First-principles data

According to r2SCAN+D3(BJ), C6At6 (P21/c) has a mean distance from the At site to its first shell of neighbours of 2.247 Å. According to HSE06+D3, C7H5AtO2 (#4) has a mean distance from the At site to its first shell of neighbours of 2.203 Å.